A neutral Mo vacancy (site 4 of 7) in Ti3Mo13 (Amm2) (32-atom cell, Ti-rich) was studied in LDA (remark: doubtful: it includes the strain energy of another functional's geometry), where its formation enthalpy equals 4.07 eV.
Within r2SCAN+rVV10, the V(La)⁰ defect in LaNaSe2 (R-3m, rhombohedral) (vs. pure elements, 52 atoms/cell) is found to have a formation enthalpy of 9.85 eV.
The V(Si)⁰ defect in Ba2SiS4 (P2_1/m, monoclinic) (vs. pure elements, 28 atoms/cell) was studied in r2SCAN+D3(BJ)-ATM, where its formation enthalpy equals 4.98 eV.
Within r2SCAN, the Zn(Ag)⁰ defect (site 1 of 7) in ZnAg14Au (Amm2, orthorhombic) (vs. pure elements, 32 atoms/cell) is found to have a formation enthalpy of -0.04 eV.
The V(Au)⁰ defect in TaAu3Se4 (P-43m, cubic) (vs. pure elements, 32 atoms/cell) was studied in r2SCAN, where its formation enthalpy equals 0.07 eV.
The V(S)⁰ defect (site 3 of 5) in Pt2Sn2S7Te (Cm, monoclinic) (vs. pure elements, 24 atoms/cell) was studied in HSE06 (remark: doubtful: it includes the strain energy of another functional's geometry), where its formation enthalpy equals 1.65 eV.
A neutral Co-on-Al antisite in Y3CoAl3Si2 (P31m) (27-atom cell, from the pure elements) was studied in vdW-DF-cx (remark: doubtful: it includes the strain energy of another functional's geometry), where its formation enthalpy equals 1.25 eV.
The V(Mg)⁰ defect (12-fold site) in Ga2CuMg6 (P-62m, hexagonal) (vs. pure elements, 27 atoms/cell) was studied in LDA, where its formation enthalpy equals 1.05 eV.
A neutral P vacancy in LiEuPSe4 (Ama2) (28-atom cell, from the pure elements) was studied in MACE-MPA-0 (machine-learned potential), where its formation enthalpy equals 1.67 eV.
Within BEEF-vdW, a neutral Ca-on-Ga antisite in Ca2Cu3Ga (P63/mmc) (36-atom cell, from the pure elements) (remark: doubtful: it includes the strain energy of another functional's geometry) is found to have a formation enthalpy of 2.79 eV.
Within PBEsol, a neutral Au vacancy in PtPd6Au2 (C2/m) (36-atom cell, from the pure elements) is found to have a formation enthalpy of 1.51 eV.
A neutral Si vacancy (site 2 of 6) in Sn2Si3 (Cm) (30-atom cell, Si-rich) was studied in PBEsol (remark: doubtful: a label or description may not fit the structure that was computed), where its formation enthalpy equals 1.20 eV.
Within HSE06, the V(Sn)⁰ defect in Sn2BaO3 (Pnna, orthorhombic) (vs. pure elements, 24 atoms/cell) (remark: doubtful: it includes the strain energy of another functional's geometry) is found to have a formation enthalpy of 3.00 eV.
The Mg(Pt)⁰ defect in InPtMg2Sr (I4mm, tetragonal) (vs. pure elements, 25 atoms/cell) was studied in SevenNet-l3i5 (machine-learned potential), where its formation enthalpy equals 2.32 eV.
The V(P)⁰ defect in Al5Ba5P (P-6m2, hexagonal) (vs. pure elements, 44 atoms/cell) was studied in HSE06 (remark: doubtful: it includes the strain energy of another functional's geometry), where its formation enthalpy equals 2.62 eV.
Within PBEsol, the Pt(i)⁰ defect in Cu2Pt3La (P6/mmm, hexagonal) (vs. pure elements, 36 atoms/cell) is found to have a formation enthalpy of 0.83 eV.